Calculated properties

With r2SCAN+rVV10, we obtain for a top Hf atom (originally bonded to 4 O and 3 Cl) carrying 2 NMe3 on Cl-covered monoclinic HfO2(-111), 9.2 Cl atoms/nm² (1.31 nm² cell) (remark: a state may be metastable; includes the strain of a crowded layer) a Bader net atomic charge (NAC) of Hf of 2.51 e, a total Bader charge of the ligands of 0.20 e, an outward movement of the Hf atom of 4.68 angstrom, a minimum Hf-surface bond length of 2.50 angstrom and a remaining back-bond count of the Hf atom to the surface of 1.
Calculations on the added Hf atom (originally bonded to 6 F) carrying 3 hfac (the surface has 3 F fewer) on (100) HfF4 with one additional HfF4 unit (1.52 nm² cell) with r2SCAN+rVV10 (remark: a state may be metastable; crowded by its periodic images) yield a Bader net atomic charge (NAC) of Hf of 2.90 e, a total Bader charge of the ligands of -2.03 e, an outward movement of the Hf atom of 0.17 angstrom, a minimum Hf-surface bond length of 2.06 angstrom and a remaining back-bond count of the Hf atom to the surface of 4.